Q: What does PET-OMAD-S (machine-learned potential) give for IrCa₂ (space group Fm3̄m)?
A: The Voigt–Reuss–Hill shear modulus is 21.81 GPa, the VRH-averaged elastic modulus E is 57.41 GPa, the elastic tensor component C11 is 105.8 GPa, the elastic tensor component C12 is 25.17 GPa, the elastic tensor component C44 is 14.09 GPa and the isotropic Poisson ratio (VRH) is 0.316.

Q: What does PET-MAD-S 1.6 (machine-learned potential) give for ZnCdMgTe₂Se (space group C2)?
A: The Voigt–Reuss–Hill shear modulus is 17.27 GPa, the VRH-averaged elastic modulus E is 45.67 GPa, the maximum zone-centre vibrational frequency of the computational cell is 292.7 1/cm, the mixing enthalpy with respect to Imm2 MgCdZnSe₃ and Imm2 MgCdZnTe₃ is 17.07 meV/atom, the isotropic Poisson ratio (VRH) is 0.322 and the polycrystalline P-wave velocity is 3.653 km s⁻¹.

Task: estimate the MACE-MPA-0 (machine-learned potential) result for BiCo₄In₄Sb₃ (space group P4̄3m).
Answer: Voigt–Reuss–Hill shear modulus 35.30 GPa, VRH-averaged elastic modulus E 90.99 GPa, elastic tensor component C11 134.2 GPa, elastic tensor component C12 40.55 GPa, elastic tensor component C44 29.19 GPa and isotropic Poisson ratio (VRH) 0.289

Q: What does PET-OMat-S (machine-learned potential) give for AuBPAs (space group Pmm2)?
A: The Voigt–Reuss–Hill shear modulus is 58.12 GPa, the VRH-averaged elastic modulus E is 147.3 GPa, the isotropic Poisson ratio (VRH) is 0.268, the polycrystalline P-wave velocity is 4.844 km s⁻¹, the transverse elastic wave velocity in the polycrystal is 2.729 km s⁻¹ and the θ_D^el is 353.7 K.

Task: estimate the EAM (force field) result for Ag₂FePd₃ (space group P4/mmm) (remark: doubtful: it relaxed to a cell whose proportions differ from the given one's by over 8%).
Answer: Voigt–Reuss–Hill shear modulus 43.12 GPa, VRH-averaged elastic modulus E 118.0 GPa, elastic tensor component C11 234.7 GPa, elastic tensor component C12 97.24 GPa, elastic tensor component C13 132.2 GPa and elastic tensor component C33 163.5 GPa

Task: estimate the SevenNet-0 (machine-learned potential) result for Ti4AuInC2 (space group P-6m2).
Answer: Voigt–Reuss–Hill shear modulus 54.89 GPa, VRH-averaged elastic modulus E 143.5 GPa, elastic tensor component C11 193.2 GPa, elastic tensor component C12 82.82 GPa, elastic tensor component C13 87.72 GPa and elastic tensor component C33 218.3 GPa

Q: What does PET-OMAD-S (machine-learned potential) give for CuPSe (space group Pnma)?
A: The Voigt–Reuss–Hill shear modulus is 29.03 GPa, the VRH-averaged elastic modulus E is 77.57 GPa, the isotropic Poisson ratio (VRH) is 0.336, the polycrystalline P-wave velocity is 4.810 km s⁻¹, the transverse elastic wave velocity in the polycrystal is 2.389 km s⁻¹ and the θ_D^el is 299.8 K.

Q: What does MACE-MPA-0+D3(BJ) (machine-learned potential) give for SnCaKRbO₄ (space group P2/m)?
A: The Voigt–Reuss–Hill shear modulus is 46.97 GPa, the VRH-averaged elastic modulus E is 117.5 GPa, the maximum zone-centre vibrational frequency of the computational cell is 518.1 1/cm, the mixing enthalpy with respect to P2/m K₂CaSnO₄ and P2/m Rb₂CaSnO₄ is -9.754 meV/atom, the isotropic Poisson ratio (VRH) is 0.250 and the polycrystalline P-wave velocity is 5.508 km s⁻¹.

Task: estimate the PET-OMAD-S (machine-learned potential) result for SrAgTeCl (space group P4/nmm).
Answer: Voigt–Reuss–Hill shear modulus 11.89 GPa, VRH-averaged elastic modulus E 32.34 GPa, elastic tensor component C11 71.38 GPa, elastic tensor component C12 27.53 GPa, elastic tensor component C13 27.85 GPa and elastic tensor component C33 45.39 GPa

Task: estimate the optB88-vdW result for RhAgCs₂Cl₆ (space group P3̄m1).
Answer: Voigt–Reuss–Hill shear modulus 6.29 GPa, VRH-averaged elastic modulus E 16.61 GPa, elastic tensor component C11 34.90 GPa, elastic tensor component C12 11.37 GPa and elastic tensor component C13 4.74 GPa

Task: estimate the EAM (force field) result for MoCuAl (space group Imma).
Answer: Voigt–Reuss–Hill shear modulus 50.71 GPa, VRH-averaged elastic modulus E 135.8 GPa, isotropic Poisson ratio (VRH) 0.339, polycrystalline P-wave velocity 5.475 km s⁻¹, transverse elastic wave velocity in the polycrystal 2.702 km s⁻¹ and θ_D^el 367.4 K

Task: estimate the PBEsol result for Sr2Sc2O5 (space group P4/mmm).
Answer: Voigt–Reuss–Hill shear modulus 30.31 GPa, VRH-averaged elastic modulus E 83.95 GPa, elastic tensor component C11 175.9 GPa, elastic tensor component C12 172.2 GPa and elastic tensor component C13 66.87 GPa

Task: estimate the MACE-MPA-0 (machine-learned potential) result for CdPb₆Te₇ (space group I4/mmm).
Answer: Voigt–Reuss–Hill shear modulus 19.53 GPa, VRH-averaged elastic modulus E 50.04 GPa, elastic tensor component C11 61.55 GPa, elastic tensor component C12 35.40 GPa, elastic tensor component C13 15.70 GPa and elastic tensor component C33 86.80 GPa

Task: estimate the PBEsol result for WHfTiO6 (space group P1).
Answer: Voigt–Reuss–Hill shear modulus 7.39 GPa, VRH-averaged elastic modulus E 20.67 GPa, maximum zone-centre vibrational frequency of the computational cell 974.4 1/cm, mixing enthalpy with respect to C2 WTi₂O₆ and C2 WHf₂O₆ 10.65 meV/atom, isotropic Poisson ratio (VRH) 0.398 and polycrystalline P-wave velocity 3.136 km s⁻¹

Task: estimate the PET-OMat-S (machine-learned potential) result for Be₃Hg₄Se₂Te₅ (space group R3m).
Answer: Voigt–Reuss–Hill shear modulus 15.59 GPa, VRH-averaged elastic modulus E 41.49 GPa, elastic tensor component C11 53.33 GPa, elastic tensor component C12 29.30 GPa, elastic tensor component C13 30.22 GPa and elastic tensor component C33 92.07 GPa

Task: estimate the GFN1-xTB (tight binding) result for Ga₂In₃P₅ (space group I4̄m2).
Answer: Voigt–Reuss–Hill shear modulus 30.96 GPa, VRH-averaged elastic modulus E 81.23 GPa, elastic tensor component C11 118.7 GPa, elastic tensor component C12 38.29 GPa, elastic tensor component C13 58.05 GPa and elastic tensor component C33 100.8 GPa

Q: What does PET-OMat-S (machine-learned potential) give for VRuIr2O8 (space group Immm)?
A: The Voigt–Reuss–Hill shear modulus is 99.04 GPa, the VRH-averaged elastic modulus E is 260.0 GPa, the maximum zone-centre vibrational frequency of the computational cell is 687.1 1/cm, the isotropic Poisson ratio (VRH) is 0.313, the polycrystalline P-wave velocity is 6.525 km s⁻¹ and the transverse elastic wave velocity in the polycrystal is 3.407 km s⁻¹.

Task: estimate the MACE-MPA-0 (machine-learned potential) result for CoCu2SiSe4 (space group I-42m) (remark: not the ground state).
Answer: Voigt–Reuss–Hill shear modulus 22.57 GPa, VRH-averaged elastic modulus E 60.62 GPa, elastic tensor component C11 81.91 GPa, elastic tensor component C12 56.32 GPa, elastic tensor component C13 54.65 GPa and elastic tensor component C33 82.50 GPa

Q: What does PET-OMat-S (machine-learned potential) give for ZnNiCoSc₃ (space group I4/mmm)?
A: The Voigt–Reuss–Hill shear modulus is 39.49 GPa, the VRH-averaged elastic modulus E is 103.7 GPa, the maximum zone-centre vibrational frequency of the computational cell is 264.6 1/cm, the mixing enthalpy with respect to P4/mmm Sc₃Co₂Zn and P4/mmm Sc₃Ni₂Zn is 7.533 meV/atom, the isotropic Poisson ratio (VRH) is 0.313 and the polycrystalline P-wave velocity is 5.234 km s⁻¹.

Task: estimate the Stillinger-Weber (force field) result for HgZn3S2Te2 (space group P3m1).
Answer: Voigt–Reuss–Hill shear modulus 28.72 GPa, VRH-averaged elastic modulus E 77.42 GPa, elastic tensor component C11 140.8 GPa, elastic tensor component C12 76.69 GPa, elastic tensor component C13 57.58 GPa and elastic tensor component C33 110.3 GPa

Q: What does r²SCAN give for Na₃Fr₂Cl₅ (space group C2/m)?
A: The Voigt–Reuss–Hill shear modulus is 8.83 GPa, the VRH-averaged elastic modulus E is 22.93 GPa, the maximum zone-centre vibrational frequency of the computational cell is 197.7 1/cm, the isotropic Poisson ratio (VRH) is 0.299, the polycrystalline P-wave velocity is 2.889 km s⁻¹ and the transverse elastic wave velocity in the polycrystal is 1.547 km s⁻¹.

Q: What does PBEsol give for ZnCdTl₂F₆ (space group P4/mmm)?
A: The Voigt–Reuss–Hill shear modulus is 23.84 GPa, the VRH-averaged elastic modulus E is 64.33 GPa, the elastic tensor component C11 is 119.9 GPa, the elastic tensor component C12 is 48.15 GPa and the elastic tensor component C13 is 46.70 GPa.

Task: estimate the SevenNet-l3i5 (machine-learned potential) result for ZnV₃ (space group Cmmm).
Answer: Voigt–Reuss–Hill shear modulus 45.70 GPa, VRH-averaged elastic modulus E 121.8 GPa, isotropic Poisson ratio (VRH) 0.333, polycrystalline P-wave velocity 5.229 km s⁻¹, transverse elastic wave velocity in the polycrystal 2.619 km s⁻¹ and θ_D^el 366.5 K

Q: What does PBEsol give for HfPdSi (space group Pnma)?
A: The Voigt–Reuss–Hill shear modulus is 102.0 GPa, the VRH-averaged elastic modulus E is 258.7 GPa, the isotropic Poisson ratio (VRH) is 0.268, the polycrystalline P-wave velocity is 5.406 km s⁻¹, the transverse elastic wave velocity in the polycrystal is 3.044 km s⁻¹ and the θ_D^el is 402.3 K.